DFT results

HSEsol run on TlCu2Bi (space group Pmmn) finished: calculated band gap = 0.0 eV
DFT (PBEsol) run on SnPtO4 (space group I41md) (remark: without LO-TO splitting) finished: highest zone-center phonon frequency = 767 cm⁻¹
MACE-MPA-0 (machine-learned potential) run on Sn2Se2S (space group Pm) (remark: doubtful: it includes the strain energy of another functional's geometry) finished: formation energy = -0.3 eV per atom
DFT (r2SCAN) run on Hf3TaC4 (space group I4/mmm) finished: lattice constant a = 4.591 Å, lattice constant c = 9.169 Å, density = 13.14 g/cm³, mean distance to the nearest neighbour = 2.279 Å
DFT (PBEsol) run on YAgTeSe (space group Cmm2) finished: bulk modulus = 51 GPa
SCAN+rVV10 run on LiBiSSe (space group R3m) finished: mean electron effective mass = 0.24 electron masses
DFT (r2SCAN) run on Hf2Ti2CN3 (space group Pmmm), on the lattice of Hf2Zr2CN3 finished: resistivity at 300 K = 32 μΩ cm
DFT (r2SCAN) run on Na2AgTlBr3Cl3 (space group P1) finished: mean electron effective mass = 0.51 electron masses
PBE0 run on Ag3SnF7 (space group Cm) finished: calculated band gap = 3.5 eV
PBEsol+SOC run on MgMnPt2 (space group Pmmm), under an applied pressure of 3 GPa finished: calculated band gap = 0.0 eV
DFT (PBEsol) run on ordered BaMg0.5Cd0.5Pt2In (space group C222) finished: mean distance from Cd to its 4 nearest neighbours = 2.790 Å
rev-vdW-DF2 run on SnTiGe2Te2 (space group P4mm), uniaxial strain ∥ [001]: +2.4% finished: density of states within about 0.2 eV of the Fermi level = 0.477 states/eV per atom, energy relative to the unstrained cell = 2.510 meV/atom, uniaxial stress, positive in tension = 1.350 GPa